First-principles data

amorphous In-Ga-Zn-O (In:Ga:Zn = 1:4:1), Ga atom (bonded to 4 O at 1.83 to 2.01 Å), defect-free, quenched sample 7 / HSE06 on r²SCAN geometries (remark: such values missed their lab check; a learned potential made the glass; the sign means little, as η is near 1) / ⁷¹Ga quadrupole coupling constant (C_Q) 26.2 MHz
amorphous In-Ga-Zn-O (In:Ga:Zn = 3:2:1), Ga atom (bonded to 4 O at 1.84 to 1.91 Å), defect-free, quenched sample 5 / HSE06 on r²SCAN geometries (remark: such values missed their lab check; a learned potential made the glass) / ⁷¹Ga quadrupole coupling constant (C_Q) 15.9 MHz
non-crystalline In-Ga oxide of metal composition In:Ga = 1:1, Ga atom (bonded to 5 O; 3.51 Å from the defect) at an O vacancy with one H 3.3 Å away (charge -1; as H on metal; the missing O was bonded to 1 In and 2 Ga; the metals nearest to the vacant site are In at 1.5 Å, Ga at 1.7 Å, Ga at 2.7 Å, Ga at 3.5 Å and In at 3.7 Å) / HSE06 on r²SCAN geometries (remark: such values missed their lab check; a learned potential made the glass; metals trap two of the electrons, and in HSE06 such forms are almost never as stable as charge +1; the sign means little, as η is near 1) / ⁷¹Ga quadrupole coupling constant (C_Q) -13.5 MHz
non-crystalline Ga-Zn oxide of metal composition Ga:Zn = 1:5, Ga atom (bonded to 4 O at 1.82 to 1.93 Å), defect-free, quenched sample 6 / HSE06 on r²SCAN geometries (remark: such values missed their lab check; a learned potential made the glass) / ⁷¹Ga quadrupole coupling constant (C_Q) 18.3 MHz
am-Ga2O3, Ga atom (bonded to 6 O; 3.47 Å from the defect) at interstitial H (charge -1; as H on metal; nearest metals Ga at 1.6 Å, Ga at 1.9 Å, Ga at 2.9 Å, Ga at 3.0 Å and Ga at 3.4 Å) / LAK on r²SCAN geometries (remark: such values missed their lab check; a learned potential made the glass; usually not the lowest form at this charge; includes a lasting rearrangement of the glass) / ⁷¹Ga quadrupole coupling constant (C_Q) -18.8 MHz
reduced-density amorphous InGaZnO4 (ρ = 4.75 g cm⁻³), Ga atom (bonded to 4 O; 2.46 Å from the defect) at two interstitial H from a split H2 (charge 0; as one H on metal and a hydroxyl; the metals nearest to either H are Zn at 1.6 Å, Ga at 2.5 Å, Zn at 2.5 Å, Ga at 3.2 Å and In at 3.7 Å) / HSE06 on r²SCAN geometries (remark: such values missed their lab check; a learned potential made the glass) / ⁷¹Ga quadrupole coupling constant (C_Q) 20.4 MHz
amorphous Ga-Zn oxide (Ga:Zn = 2:1), Ga atom (with a share of the trapped electrons; neighbours O at 1.89, 1.91 and 1.95 Å; nearest metal Ga at 2.47 Å; 4.14 Å from the defect) at interstitial H (charge -1; as a hydroxyl; nearest metals Ga at 2.5 Å, Ga at 2.7 Å, Ga at 3.1 Å, Ga at 3.3 Å and Ga at 3.3 Å) / DFT-r2SCAN (remark: such values missed their lab check; a learned potential made the glass; metals trap two of the electrons; includes a lasting rearrangement of the glass) / ⁷¹Ga quadrupole coupling constant (C_Q) -26.8 MHz / quadrupolar asymmetry 0.20
amorphous In-Ga-Zn oxide (In:Ga:Zn = 1:1:2), Ga atom (bonded to 4 O; 2.67 Å from the defect) at interstitial H (charge +1; as a hydroxyl; nearest metals Ga at 2.5 Å, Zn at 2.6 Å, Ga at 2.7 Å, In at 2.7 Å and In at 2.8 Å) / LAK on r²SCAN geometries (remark: such values missed their lab check; a learned potential made the glass; includes a lasting rearrangement of the glass) / ⁷¹Ga quadrupole coupling constant (C_Q) 16.2 MHz
amorphous In-Ga-Zn-O (In:Ga:Zn = 3:1:1), Ga atom (neighbours O at 1.87, 1.96, 2.03 and 2.04 Å; H at 1.58 Å; nearest metal Zn at 2.93 Å; 1.58 Å from the defect) at an O vacancy holding two H (charge +2; as one H on metal and a hydroxyl; the missing O was bonded to 1 In and 2 Ga; nearest metals Ga at 1.9 Å, Ga at 2.2 Å, In at 2.8 Å, In at 3.4 Å and In at 3.5 Å) / DFT-r2SCAN (remark: such values missed their lab check; a learned potential made the glass) / ⁷¹Ga quadrupole coupling constant (C_Q) -29.2 MHz / quadrupolar asymmetry 0.39
amorphous In-Ga-Zn-O (In:Ga:Zn = 1:2:1), Ga atom (bonded to 4 O; to 5 O without the defect; 3.73 Å from the defect) at interstitial H (charge -1; as a hydroxyl; nearest metals Zn at 2.5 Å, Ga at 2.5 Å, Ga at 2.6 Å, Zn at 2.9 Å and Ga at 3.1 Å) / DFT-r2SCAN (remark: such values missed their lab check; a learned potential made the glass; it may ionize in a larger cell; metals trap two of the electrons, and in HSE06 such forms are almost never as stable as charge +1; includes a lasting rearrangement of the glass) / ⁷¹Ga quadrupole coupling constant (C_Q) -17.1 MHz / quadrupolar asymmetry 0.79
non-crystalline Ga-Zn oxide of metal composition Ga:Zn = 1:1, Ga atom (bonded to 4 O; 3.97 Å from the defect) at an O vacancy holding one H (charge -1; as H on metal; the missing O was bonded to 2 Ga and 1 Zn; nearest metals Ga at 1.9 Å, Zn at 2.1 Å, Ga at 2.6 Å, Zn at 3.0 Å and Zn at 3.1 Å) / DFT-r2SCAN (remark: such values missed their lab check; a learned potential made the glass; metals trap two of the electrons) / ⁷¹Ga quadrupole coupling constant (C_Q) 6.8 MHz / quadrupolar asymmetry 0.60
non-crystalline In-Ga oxide of metal composition In:Ga = 2:1, Ga atom (bonded to 4 O; 3.86 Å from the defect) at an O vacancy holding two H (charge 0; as two H on metals; the missing O was bonded to 1 In and 2 Ga; nearest metals Ga at 1.9 Å, Ga at 2.0 Å, In at 2.5 Å, In at 3.1 Å and In at 3.3 Å) / LAK on r²SCAN geometries (remark: such values missed their lab check; a learned potential made the glass) / ⁷¹Ga quadrupole coupling constant (C_Q) 29.7 MHz
amorphous Ga-Zn oxide (Ga:Zn = 5:1), Ga atom (bonded to 4 O; 2.37 Å from the defect) at two interstitial H from a split H2 (charge 0; as one H on metal and a hydroxyl; the metals nearest to either H are Ga at 1.6 Å, Ga at 2.4 Å, Ga at 2.5 Å, Zn at 2.8 Å and Ga at 3.0 Å) / DFT-r2SCAN (remark: such values missed their lab check; a learned potential made the glass) / ⁷¹Ga quadrupole coupling constant (C_Q) 11.8 MHz / quadrupolar asymmetry 0.49
non-crystalline In-Ga oxide of metal composition In:Ga = 1:5, Ga atom (bonded to 4 O; 3.39 Å from the defect) at an O vacancy holding one H (charge -1; as H on metal; the missing O was bonded to 1 In and 2 Ga; nearest metals In at 1.8 Å, Ga at 2.0 Å, Ga at 2.2 Å, Ga at 3.3 Å and Ga at 3.5 Å) / DFT-r2SCAN (remark: such values missed their lab check; a learned potential made the glass; metals trap two of the electrons, and in HSE06 such forms are almost never as stable as charge +1) / ⁷¹Ga quadrupole coupling constant (C_Q) 22.0 MHz / quadrupolar asymmetry 0.79
amorphous In-Ga-Zn-O (In:Ga:Zn = 5:1:3), Ga atom (neighbours O at 1.80, 1.85, 1.87 and 1.89 Å; nearest metal Ga at 3.25 Å; 2.45 Å from the defect) at interstitial H (charge +1; as a hydroxyl; nearest metals In at 2.5 Å, Ga at 2.5 Å, Zn at 2.9 Å, In at 2.9 Å and In at 3.1 Å) / DFT-r2SCAN (remark: such values missed their lab check; a learned potential made the glass; includes a lasting rearrangement of the glass) / ⁷¹Ga quadrupole coupling constant (C_Q) -15.5 MHz / quadrupolar asymmetry 0.66
amorphous In-Ga-Zn-O (In:Ga:Zn = 2:3:1), Ga atom (bonded to 4 O at 1.82 to 1.91 Å) (the lower in coupling of 2 such), defect-free, quenched sample 7 / HSE06 on r²SCAN geometries (remark: such values missed their lab check; a learned potential made the glass) / ⁷¹Ga quadrupole coupling constant (C_Q) -12.8 MHz
amorphous In-Ga-Zn-O (In:Ga:Zn = 2:1:2), Ga atom (bonded to 4 O; 2.68 Å from the defect) at interstitial H (charge +1; as a hydroxyl; nearest metals Zn at 2.4 Å, Zn at 2.4 Å, In at 2.5 Å, In at 2.6 Å and Ga at 2.7 Å) / LAK on r²SCAN geometries (remark: such values missed their lab check; a learned potential made the glass) / ⁷¹Ga quadrupole coupling constant (C_Q) 22.0 MHz
non-crystalline In-Ga oxide of metal composition In:Ga = 1:2, Ga atom (bonded to 4 O at 1.82 to 1.89 Å), defect-free, quenched sample 6 / HSE06 on r²SCAN geometries (remark: such values missed their lab check; a learned potential made the glass) / ⁷¹Ga quadrupole coupling constant (C_Q) 24.6 MHz
amorphous In-Ga-Zn-O (In:Ga:Zn = 3:1:2), Ga atom (neighbours O at 1.86, 1.91, 1.98 and 2.13 Å; H at 1.66 Å; nearest metal Zn at 3.15 Å; 1.66 Å from the defect) at an O vacancy holding two H (charge 0; as two H on metals; the missing O was bonded to 2 In, 1 Ga and 1 Zn; nearest metals In at 2.0 Å, In at 2.2 Å, Ga at 2.3 Å, Zn at 2.8 Å and Ga at 3.3 Å) / LAK on r²SCAN geometries (remark: such values missed their lab check; a learned potential made the glass; includes a lasting rearrangement of the glass) / ⁷¹Ga quadrupole coupling constant (C_Q) 13.4 MHz / quadrupolar asymmetry 0.58
non-crystalline Ga-Zn oxide of metal composition Ga:Zn = 1:2, Ga atom (bonded to 4 O at 1.83 to 1.85 Å), defect-free, quenched sample 7 / DFT-r2SCAN (remark: such values missed their lab check; a learned potential made the glass) / ⁷¹Ga quadrupole coupling constant (C_Q) 4.6 MHz / quadrupolar asymmetry 0.89
amorphous In-Ga-Zn-O (In:Ga:Zn = 1:3:2), Ga atom (bonded to 4 O at 1.82 to 1.86 Å), defect-free, quenched sample 6 / HSE06 on r²SCAN geometries (remark: such values missed their lab check; a learned potential made the glass) / ⁷¹Ga quadrupole coupling constant (C_Q) 23.7 MHz
amorphous In-Ga-Zn oxide (In:Ga:Zn = 10:1:1), Ga atom (bonded to 4 O; to 5 O without the defect; 3.58 Å from the defect) at interstitial H (charge -1; as H on metal; nearest metals In at 1.8 Å, Zn at 2.2 Å, In at 2.8 Å, In at 3.2 Å and In at 3.2 Å) / HSE06 on r²SCAN geometries (remark: such values missed their lab check; a learned potential made the glass; usually not the lowest form at this charge; includes a lasting rearrangement of the glass) / ⁷¹Ga quadrupole coupling constant (C_Q) 22.3 MHz
amorphous In-Ga-Zn oxide (In:Ga:Zn = 1:3:6), Ga atom (bonded to 4 O; 3.36 Å from the defect) at an O vacancy holding one H (charge -1; as H on metal; the missing O was bonded to 1 Ga and 3 Zn; nearest metals Zn at 1.7 Å, Ga at 1.8 Å, Zn at 2.1 Å, Zn at 2.1 Å and Ga at 3.4 Å) / HSE06 on r²SCAN geometries (remark: such values missed their lab check; a learned potential made the glass; it may ionize in a larger cell; metals trap two of the electrons, and in HSE06 such forms are almost never as stable as charge +1) / ⁷¹Ga quadrupole coupling constant (C_Q) 6.3 MHz
amorphous In-Ga-Zn-O (In:Ga:Zn = 2:1:3), Ga atom (bonded to 4 O; 1.94 Å from the defect) at an O vacancy (charge +2; the missing O was bonded to 2 Ga and 2 Zn; nearest metals Ga at 1.9 Å, Zn at 2.4 Å, Ga at 2.4 Å, Zn at 2.5 Å and Zn at 3.6 Å) / DFT-r2SCAN (remark: such values missed their lab check; a learned potential made the glass; includes a lasting rearrangement of the glass) / ⁷¹Ga quadrupole coupling constant (C_Q) 27.1 MHz / quadrupolar asymmetry 0.57